Simulation summary

rVV10 gives OsIrTe4 (P2/m) a mean distance from the Te site to its 3 nearest neighbours of 2.710 Å.
r²SCAN+D3(BJ) gives TaPt2Te6 (C2/m) a mean distance from the Te site to its 3 nearest neighbours of 2.734 Å.